formula, symmetry, case, theory, calculated width of the largest electronic gap close to EF [eV], calculated gap between the highest occupied and lowest unoccupied levels [eV]
TlKCl₂, P4/mmm, "rubidium substitutional on potassium, substituted fraction x = 1/8", mBEEF, 2.994, 2.994